Simulation summary

## initial complex of InHCl2 with BH3 on the gas-phase ligand-exchange pathway to InH2Cl + BH2Cl, singlet state
PBE0-D3(BJ)//ωB97X-D3(BJ) results
remark: not checked against measurements
298 K enthalpy referenced to the isolated reactants: -110.6 kJ mol⁻¹

## α-quartz SiO2 (P3221), Hf on Si's site next to interstitial Li, charge 0, spin 1/2, about C2 symmetry, nucleus: Si with 4 O at 1.60 to 1.63 Å, 3.17 Å from the atom with the most spin, mean of 2 alike
HSE results
remark: this charge is never the stable one
spin density integrated over the atom's Voronoi cell: 0.005 electrons

## cubic BAs, Mo interstitial, charge-neutral
PBEsol (partly with r2SCAN force constants) + T-matrix and Boltzmann transport results
remark: the same calculation in r2SCAN missed its lab check; from a small supercell, whose images affect the defect strongly; the force constants are rough
defect density required to reduce the lattice thermal conductivity by 10% at 300 K: 2.5e+17 cm⁻³
defect density required to reduce the lattice thermal conductivity by 50% at 300 K: 2.6e+18 cm⁻³

## gas-phase protolysis TiCp(OH)2Cl + H2O → TiCp(OH)3 + HCl
PBE0-D3(BJ)//ωB97X-D3(BJ) results
remark: the same calculation in ωB97M-V missed its lab check on transition metals' reaction enthalpies
heat of reaction ΔH at 298 K: 46.1 kJ mol⁻¹

## a single Mo adatom on Al(111) with Ru in a quarter of its top layer
r2SCAN+rVV10 results
remark: not checked against measurements; the adatom is metastable, as it's lower once it enters or rearranges the surface; a lower route may have been missed; the adatom is partly embedded, or the surface buckles under it; functionals disagree on its spin; the added element's arrangement is assumed
E_exch, barrier for swapping with a top-layer atom: 0.678 eV

## hydroxylated monoclinic ZrO2(-111) slab carrying 2.3 terminal OH groups, 2.3 bridging OH groups and 2.3 H2O molecules per square nanometer of surface, C atom (in C9H24HfN3; bonded to 3 H and N; one of 3 alike) of the adsorbed product of the step O-H* + Hf(NEtMe)4 → O-Hf(NEtMe)3* + HNEtMe, adsorbed at an areal density of 0.75/nm²
HSE06 ΔSCF on r2SCAN+rVV10 geometries results
remark: not checked against measurements; the product may have lower forms
core-level C 1s binding-energy shift relative to C bonded to 3 H and N in gaseous Hf(NEtMe)4, a mean over 4 such atoms: -0.72 eV

## (01-12) GaF3 at the fivefold site, reaction Ga* + F* + Hacnac(g) → Ga(acnac)* + HF(g) (acnac = 4-iminopent-2-en-2-olate) at a top Ga atom (originally bonded to 5 F), 2.01 nm^2 surface supercell
r2SCAN+rVV10 results
remark: not checked against measurements
ligand-uptake reaction energy: -1.33 eV

## α-PdCl2 (110), reaction Pd* + 2 Cl* + THF(g) → Pd vacancy + PdCl2(THF)(g) at a top Pd atom (originally bonded to 4 Cl), 1.55 nm^2 surface supercell
HSE06-D3(BJ)//r2SCAN+rVV10 results
remark: not checked against measurements
overall reaction energy per atom removed: 4.36 eV

## clean (0001) surface of hexagonal La2O3, F atom (bonded to 3 La of the surface) of reacted SF6 (split into F4S (on La) and 2 × F (on La)), adsorbed at an areal density of 0.83/nm²
r2SCAN ΔSCF on r2SCAN+rVV10 geometries results
remark: not checked against measurements; other products may be lower; a little less sure, as it converged slowly
F 1s XPS chemical shift referenced to the F atom bonded to S in the free SF6 molecule: -6.72 eV
final-state relaxation contribution to the F 1s chemical shift from fluorine bonded to sulfur in the free SF6 molecule: -2.41 eV

## CoSi2(111) (bare, Si-Co-Si termination), surface Si atom (bonded to 3 Co and 3 Si, and to C of the adsorbate; level with the adsorbate-free surface's top heavy atom; one of 2 alike) beside reacted InMe3 (split into CH3In (on Co and Si), CH3 (on Co and Si) and CH3 (on Si)), adsorbed at an areal density of 0.91/nm²
r2SCAN ΔSCF on r2SCAN+rVV10 geometries results
remark: its lab check passed, but had no case like this; other products may be lower
Si 2p3/2 binding energy (referenced to the Fermi level, calibrated to one measured line): 99.07 eV
Si 2p3/2 binding energy shift relative to the substrate peak: -0.32 eV
Si 2p3/2 initial-state shift vs. the substrate line: -0.34 eV
Si 2p3/2 final-state shift vs. the substrate line: 0.02 eV

## OH-terminated m-HfO2(001) (7.6 bridging OH nm⁻²), O atom (bonded to C, and to 2 Hf of the surface; accepting an H bond from O) of intact adsorbed CO2, adsorbed at an areal density of 0.95/nm²
HSE06 ΔSCF on r2SCAN+rVV10 geometries results
remark: not checked against measurements; a bond of the surface opens
O 1s XPS chemical shift referenced to the O atom bonded to C in the free CO2 molecule: -4.56 eV

## Si/Ti-terminated Ti5Si3(0001) with P in a subsurface interstitial position, most stable subsurface site at depths of 2.15 to 4.3 Å, 2.1 P per nm²
BEEF-vdW on rescaled rev-vdW-DF2 geometries results
remark: the same calculation in rev-vdW-DF2 missed its lab check on pure metals
absorption energy of P relative to PH3(g) − 3/2 H2(g) (negative = exothermic): -2.32 eV
energy difference ΔE with respect to P at the surface adsorption site: -0.41 eV